Simulation summary

r²SCAN run on monoclinic CuCo(CN)2 (Cc) finished: total magnetic moment per atom = 0.0 μB per atom
r²SCAN run on tetragonal BaThO3 (I4/mcm) finished: total magnetic moment per atom = 0.0 μB per atom
r²SCAN run on triclinic BaHB2O4(OH) (P1) finished: total magnetic moment per atom = 0.0 μB per atom
r2SCAN+rVV10 run on orthorhombic ordered PSe0.5S0.5 (Cmc21) finished: total magnetic moment per atom = 0.0 μB per atom